First-principles data

DFT (r2SCAN) gives intermetallic YNi4In8 in I4/mmm a states at the Fermi level of 0.38 per eV per atom. DFT (r2SCAN) predicts that SrPd4B in Pnma has an elastic constant (C11) of 174 GPa, an elastic constant (C12) of 77.2 GPa, an elastic constant (C13) of 96.4 GPa, an elastic constant (C22) of 192 GPa, an elastic constant (C23) of 74.4 GPa and an elastic constant (C33) of 179 GPa.